First-principles data

Hf2ZrSe4Te2 (space group Cm, monoclinic), free-standing 2D crystal, 1 ML
functional: rev-vdW-DF2
workfunction: 5.06 eV

SrPtIn (space group P2_13, cubic)
functional: r²SCAN+SOC
D(E) averaged from about 0.4 eV below to about 0.4 eV above E_F: 0.473 states/eV per atom

GdAg2 (space group I4/mmm), (001) surface, 13.9 Å film
functional: DFT-PBEsol
specific surface energy: 1.30 J/m^2

FrMnBr3 (space group P6_3/mmc, hexagonal), neutral vacancy on the francium sublattice, vs. pure elements, 30 atoms/cell
functional: DFT-PBEsol
remark: not the ground state
E_form: 3.41 eV

Ru5Pt (space group P-6m2), (11-20) surface, 4.1 Å film
functional: DFT-HSE06
workfunction: 4.53 eV

Sc2RuZn4 (space group P4/nmm, tetragonal), (1 0 0) surface plane, 10.0 Å thick
functional: DFT-r2SCAN
D(E) averaged from about 0.2 eV below to about 0.2 eV above E_F: 0.324 states/eV per atom

Hf5MnFe4 (space group P4/mmm), (101) surface, 12.2 Å film
functional: DFT-PBEsol
D(E) averaged from about 0.2 eV below to about 0.2 eV above E_F: 0.805 states/eV per atom
spin polarisation near the Fermi level: -22.79 %
highest spin moment of any atom: 2.581 Bohr magnetons

Ca2La3Sn3 (space group P6_3/mcm, hexagonal), neutral hydrogen interstitial, supercell size: 32 atoms
functional: optPBE-vdW
D(E) averaged from about 0.4 eV below to about 0.4 eV above E_F: 0.490 states/eV per atom

Ba2SrCaS4 (space group P2/m), As substituting for S (next to 3 Ba, 1 Ca and 2 Sr), 1 in 16
functional: DFT-PBEsol
total spin magnetic moment of the cell: 1 Bohr magnetons
highest spin moment of any atom: 0.527 Bohr magnetons

Cu3ZnSn2O6 (space group P4mm, tetragonal)
functional: r²SCAN+rVV10
a: 3.819 Å
cell parameter along the c axis: 11.77 Å
ρ_calc: 5.702 g cm⁻³
⟨d_NN⟩: 1.990 Å
mean bond length at the Zn site for 8-fold coordination: 2.389 Å

Hg3Zn5S3Se5 (space group P3m1, trigonal), neutral vacancy on the sulfur sublattice (site 3 of 3), vs. pure elements, 48 atoms/cell
functional: PET-OMat-S (machine-learned potential)
E_form: 1.55 eV

Ba2Pd6SiAs (space group R-3m, rhombohedral), (11-20) surface plane, 10.0 Å thick
functional: v2-sregTM
workfunction: 3.84 eV

wurtzite GaAs, substitutional nickel on the gallium site, 1 of 18 replaced
functional: PBEsol+SOC
remark: doubtful
total spin magnetic moment of the cell: 0.996 Bohr magnetons
highest spin moment of any atom: 0.467 Bohr magnetons

CrN (space group I4/m), Fe substituting for Cr, 1 in 12
functional: DFT-HSE06
remark: doubtful: the cells may differ in a second way, such as a distortion that only some of them made, so their differences needn't come from the stated change
D(E) averaged from about 0.4 eV below to about 0.4 eV above E_F: 0.324 states/eV per atom

MgCd2ZnTe4 (space group R3m, rhombohedral), substitutional antimony on the tellurium site (next to 1 Cd and 3 Zn), 1 of 16 replaced
functional: PET-OMat-S (machine-learned potential)
substitution energy E_sub: 1.17 eV

MgCd3SeTe3 (space group Amm2, orthorhombic), neutral vacancy on the tellurium sublattice (next to 3 Cd and 1 Mg), supercell size: 32 atoms
functional: DFT-HSE06
theoretical widest DOS gap near the Fermi level E_F: 1.640 eV
theoretical gap between the highest occupied and lowest unoccupied levels: 1.640 eV